Computed values

1. gas-phase oxidative addition of HBr to Co(CO)2(NO) to form CoHBr(CO)2(NO): transition-state theory with Eckart tunneling on ωB97M-V//ωB97X-D3(BJ) (remark: this method missed its lab check on rates; spin-contaminated; overstated, as the saddle lies below the reactants; may be far slower at low pressure) high-pressure-limit log₁₀(reaction efficiency per collision) at 100 °C -3.3, high-pressure-limit log₁₀(reaction efficiency per collision) at 200 °C -3.5, high-pressure-limit log₁₀(reaction efficiency per collision) at 300 °C -3.6, high-pressure-limit log₁₀(reaction efficiency per collision) at 400 °C -3.6
2. θ-alumina, interstitial Fe atom, ground-state configuration along the migration path: r²SCAN (remark: a rival form or path lies close; the supercell may bias an open shell's anisotropy; not checked against measurements) minimum principal component of the elastic dipole tensor, charge state +3, Fermi level at the valence band maximum (positive for expansion) 14.1 eV, elastic dipole P_mid (intermediate eigenvalue, positive for outward expansion of the crystal), charge +3, EF = VBM 20.7 eV, largest elastic dipole eigenvalue at charge +3, Fermi energy at the valence-band maximum (positive if the lattice expands) 27.8 eV
3. 4H-silicon carbide (P6_3mc, hexagonal), S-for-C substitution adjacent to a S-for-C substitution, 4H polytype, charge +1, spin 1/2, on the hexagonal site of C and the quasi-cubic site of C, about Cs symmetry, nucleus: Si with 4 C at 1.88 to 1.89 Å, 2.73 Å from the atom with the most spin, mean of 2 alike: HSE06 (remark: the isotropic part lacks core polarization) ²⁹Si principal hyperfine coupling constant (smallest in magnitude) -20.4 MHz, median-magnitude eigenvalue of A(²⁹Si) -20.7 MHz, ²⁹Si HF tensor principal value Aii (largest in magnitude) -24.7 MHz
4. baddeleyite-type hafnium oxide, interstitial Cu atom adjacent to an Al-for-Hf substitution, most stable configuration of each charge state: HSE06 (remark: the supercell may bias an open shell's anisotropy; not checked against measurements) thermodynamic transition level ε(+1/0) relative to the valence band maximum at a hydrostatic volumetric strain of -1.5% 2.872 eV, thermodynamic transition level ε(+1/0) relative to the valence band maximum at a hydrostatic volumetric strain of +1.5% 2.861 eV, CTL (+1/0) referenced to the valence band edge, -2% in-plane biaxial strain on (001) 2.882 eV, CTL (+1/0) referenced to the valence band edge, +2% in-plane biaxial strain on (001) 2.964 eV, ε(+1/0) − E_VBM under [100] uniaxial stress at -1% strain 2.869 eV, ε(+1/0) − E_VBM under [100] uniaxial stress at +1% strain 2.864 eV
5. HfN (Fm-3m), I trapped at a vacancy of N, I next to 6 Hf and 12 N, including the vacancy's formation, I taken from I2 gas, removed N referred to the pure element: RPBE on rescaled r2SCAN geometries (remark: not checked against measurements; the small cell strains the trapped impurity, raising its energy) E_sol (no ZPE) 10.85 eV, E_sol incl. r2SCAN ZPE 10.89 eV
6. amorphous indium gallium oxide with an atomic In:Ga ratio of 1:2, O atom (bonded to 1 In and 2 Ga at 1.83 to 2.08 Å), defect-free, melt-quenched sample 4: r2SCAN with semicore states (remark: such values missed their lab check; a learned potential made the glass) ¹⁷O quadrupolar coupling constant C_Q 5.70 MHz
7. CH3* on Cl-precovered Al-terminated γ-TiAl(110) (8.8 Cl per nm²), supercell area of 1.37 nm²: rev-vdW-DF2 (remark: the surface itself rearranges; the layer has a lower arrangement that the search missed; the search may have missed a lower arrangement of the layer; may include a further rebuilding of the surface; the layer is metastable) total net Bader charge summed over the adsorbate atoms -0.68 e, change in work function due to adsorption -0.43 eV, highest unscaled harmonic adsorbate frequency ω_max 3037 cm-1
8. Si-Si oxidation in SiH(OH)2-SiH3 (Si cluster model) by aqueous H2O2 + NH3, stepwise oxidation mechanism, with 3 additional explicit waters, etchant as a preformed complex at 1 M: ωB97M-V/SMD//B3LYP-D4 (remark: this method missed its lab check; the change with temperature is unreliable) ΔG‡ at 80 °C (maximum rise in G from the reactants or any prior minimum) 57.7 kJ/mol, base-10 logarithm of the per-bond Eyring rate in s⁻¹ at 80 °C and a pre-associated etchant concentration of 1 mol L⁻¹ 4.3
9. h-boron nitride (P6_3/mmc, hexagonal), Be-for-B substitution adjacent to an Al-for-B substitution, at the measured lattice, charge +1, spin 1, about C1 symmetry, nucleus: N with 2 B at 1.42 to 1.44 Å and 1 Al at 1.78 Å, 2.83 Å from the atom with the most spin: r2SCAN on HSE06 geometries CQ(¹⁴N) -1.89 MHz, N↑ − N↓ in the atom's Voronoi cell 0.184 electrons
10. N-covered Mo(211) at a coverage of 2.1 N atoms/nm², starting from the clean surface, reaction NH3(g) → N(surface) + 3/2 H2(g), 0.97 nm² supercell: RPBE//r2SCAN+rVV10 (remark: r2SCAN+rVV10 missed its lab check; its electronic state is in doubt; r2SCAN+rVV10's magnetism here may be an artefact) integral reaction energy at this coverage, averaged from zero coverage -0.30 eV
11. Hf2Si2O5N2 in the amorphous state, reaction Si-N + HBr → Si-Br + H-N of one molecule with one Si-N bond, at one 1.75 Å bond picked for a low transition state and as typical, with the attacked Si bonded to 2 O and 2 N, and the leaving N to 3 Si at angles of 110° and 120° to the bond: PBE0-D3(BJ) on r2SCAN+rVV10 geometries (remark: a learned potential made the glass; the attacked bond doesn't fully break) theoretical Γ-point electronic gap of the cell in the reaction's final state 4.93 eV
12. low quartz (silica), Zr-for-Si substitution adjacent to a B-for-Si substitution, charge 0, spin 1/2, about C1 symmetry, nucleus: Si with 4 O at 1.60 to 1.64 Å, 3.01 Å from the atom with the most spin: DD-PBE0 on HSE06 geometries N↑ − N↓ in the atom's Voronoi cell -0.002 electrons